Computed values

r²SCAN with HSE06 band edges predicts that yttrium copper antimonide (Y3Cu3Sb4) (space group No. 220) has a p-type limit of E_F − E_V of -0.65 eV and an n-type doping limit (E_CBM − E_F) of -0.02 eV.
r²SCAN with HSE06 band edges gives ordered Sn0.5Ge0.5O2 (space group No. 109) a p-type limit of E_F − E_V of 0.81 eV and an n-type doping limit (E_CBM − E_F) of -1.78 eV.